First-principles data

We ran r2SCAN meta-GGA on TiVCN in R3m, no. 160 and found that its formation energy from the elements is -1.23 eV/atom.